compound & symmetry & functional & bulk modulus K [GPa] \\
\hline
ordered HgS$_{0.8}$Se$_{0.2}$ & I$\bar{4}$m2 & Stillinger-Weber (force field) & 65 \\